Calculated properties

## substitutional Pt on the Hf site in amorphous Hf41Si11N48, averaged over sites
RPBE on r2SCAN geometries results
remark: not checked against measurements; a learned potential made the glass; some hops differ from the host atom's; some hops don't start from their lowest state; sites were chosen for an easy hop of the host's atom
attractive interaction energy with a neighbouring Hf vacancy (negative if repulsive): -0.78 eV